Simulation summary

[r²SCAN] Li2Ta3N5 (space group C2/m): cell volume per atom = 9.9 Å³ per atom